Computed values

formula; space group; system; theory; remark; ionization potential [eV]
KAt; Fm-3m; (110) surface, 12.7 Å film; HSE06; -; 5.7
SrPtH4; Immm; (001) surface, 3.5 Å film; WC; -; 5.8
GaAlP2; P21/m; (001) surface, 19.3 Å film; PBEsol; -; 4.8
MgCd2O3; Cc; (010) surface, 10.4 Å film; HSE06; -; 6.4
InAlSe2; Cc; (010) surface, 13.0 Å film; HSE06; -; 5.3
CdHg₂STe₂(010) surface; Cmc2₁; film 7.7 angstroms in thickness; TASK; -; 5.4
CaYSe₂F(100) surface; P4/nmm; film 5.9 angstroms in thickness; r2SCAN+D3(BJ)-ATM; doubtful: the cell's symmetry or starting geometry may have kept it from a lower structure; 4.7
TaS₂H; R3m; 2D slab, 4-layer-thick film; SCAN; doubtful; 6.5
Zn₅S₂SeTe₂(010) surface; Cm; film 4.0 angstroms in thickness; HSE12; -; 6.6
GeO; -; Al substituting for Ge in a sheet, 25% Al; LDA; doubtful; 4.0
GaAl2BP4; P3m1; (11-20) surface, 9.2 Å film; r²SCAN; -; 5.3
GaAlN₂(010) surface; Pna2₁; film 9.4 angstroms in thickness; r²SCAN; -; 6.0